WC gives BiCsLiRb [P21/m] (remark: doubtful) a hole eff. mass (directional harmonic avg.) of 2.040 m0.
r²SCAN gives Al5Sb3Se3 [Pmm2] a hole eff. mass (directional harmonic avg.) of 0.287 m0.
PBEsol predicts that Si2ClF5 [I4mm] has a hole eff. mass (directional harmonic avg.) of 3.257 m0.
r²SCAN predicts that Fr2Na6SeTe3 [Fmm2] has a hole eff. mass (directional harmonic avg.) of 1.461 m0.